{"compound": "Sr3InO", "space_group": "Pm-3m, No. 221", "method": "vdW-DF2", "remark": "doubtful: the average over energy may be far from the value at the Fermi level itself, and can even change the other way", "near-Fermi-level density of states (DOS, window half-width ≈ 0.4 eV) [states/eV per atom]": 0.697}
{"compound": "MoN", "space_group": "P63/mmc", "system": "Pb substituting for Mo (site 2 of 2), 1 in 16", "method": "r²SCAN", "near-Fermi-level density of states (DOS, window half-width ≈ 0.4 eV) [states/eV per atom]": 0.440}
{"compound": "Mo3Pt2Cu3", "space_group": "P-4m2", "system": "neutral Cu vacancy (next to 4 Cu, 4 Mo and 4 Pt), 32-atom cell", "method": "BLYP", "near-Fermi-level density of states (DOS, window half-width ≈ 0.4 eV) [states/eV per atom]": 0.699}
{"compound": "La3PdAl3Si2", "space_group": "P31m, No. 157", "system": "Sn_Si defect, 1/12 substitution", "method": "r2SCAN+SOC", "near-Fermi-level density of states (DOS, window half-width ≈ 0.4 eV) [states/eV per atom]": 0.457}
{"compound": "1T-hafnium ditelluride", "space_group": "P-3m1, No. 164", "system": "Al_Hf defect, 1/9 substitution", "method": "HSE06", "near-Fermi-level density of states (DOS, window half-width ≈ 0.4 eV) [states/eV per atom]": 0.162}
{"compound": "LaRuRhAs2", "space_group": "I-4m2, No. 119", "method": "r²SCAN", "near-Fermi-level density of states (DOS, window half-width ≈ 0.4 eV) [states/eV per atom]": 0.533}
{"compound": "ordered TaW1.5Mo0.5N3", "space_group": "Cm, No. 8", "system": "W_Ta^0 defect (site 2 of 2), 36-atom simulation cell", "method": "r²SCAN", "near-Fermi-level density of states (DOS, window half-width ≈ 0.4 eV) [states/eV per atom]": 0.464}
{"compound": "La2Ag3Ni", "space_group": "Pmm2, No. 25", "method": "PBEsol", "near-Fermi-level density of states (DOS, window half-width ≈ 0.4 eV) [states/eV per atom]": 0.706}
{"compound": "CrPd6Zn", "space_group": "Pmmm, No. 47", "system": "Au_Pd defect (next to 2 Cr, 8 Pd and 2 Zn), 1/24 substitution", "method": "r²SCAN", "near-Fermi-level density of states (DOS, window half-width ≈ 0.4 eV) [states/eV per atom]": 0.889, "net spin magnetisation per cell [μB]": 0.002, "maximum spin magnetic moment on a single atom [μB]": 3.478}
{"compound": "AlB2-type CrB2", "space_group": "P6/mmm", "system": "P substituting for B, 12.5% P", "method": "HSE06", "near-Fermi-level density of states (DOS, window half-width ≈ 0.4 eV) [states/eV per atom]": 0.228, "spin polarisation near the Fermi level [%]": 49.46, "net spin magnetisation per cell [μB]": 10.59, "maximum spin magnetic moment on a single atom [μB]": 2.748}
{"compound": "Sc2RhIn8", "space_group": "P4/mmm, No. 123", "system": "V_In^0 defect (site 2 of 3), 33-atom simulation cell", "method": "r²SCAN", "near-Fermi-level density of states (DOS, window half-width ≈ 0.4 eV) [states/eV per atom]": 0.388}
{"compound": "MgCoNi2C", "space_group": "P4/mmm", "system": "neutral Co-on-Ni antisite, 30-atom cell", "method": "mBEEF", "near-Fermi-level density of states (DOS, window half-width ≈ 0.4 eV) [states/eV per atom]": 0.623}
{"compound": "Sc3Si5", "space_group": "P31m, No. 157", "system": "V_Si^0 defect (3-fold site), 24-atom simulation cell", "method": "PBEsol", "near-Fermi-level density of states (DOS, window half-width ≈ 0.4 eV) [states/eV per atom]": 0.411}
{"compound": "Ti4GeC2Bi", "space_group": "P-6m2, No. 187", "system": "Ti_Bi^0 defect, 32-atom simulation cell", "method": "r²SCAN", "near-Fermi-level density of states (DOS, window half-width ≈ 0.4 eV) [states/eV per atom]": 0.575}
{"compound": "Co2PtCu5", "space_group": "Cmmm", "system": "neutral Pt-on-Co antisite (next to 2 Co, 8 Cu and 2 Pt), 32-atom cell", "method": "r²SCAN", "near-Fermi-level density of states (DOS, window half-width ≈ 0.4 eV) [states/eV per atom]": 0.508, "spin polarisation near the Fermi level [%]": -39.74, "net spin magnetisation per cell [μB]": 13.93, "maximum spin magnetic moment on a single atom [μB]": 2.008}
{"compound": "Mg5Ag5Zn2", "space_group": "C2/m, No. 12", "method": "SG4", "near-Fermi-level density of states (DOS, window half-width ≈ 0.4 eV) [states/eV per atom]": 0.292}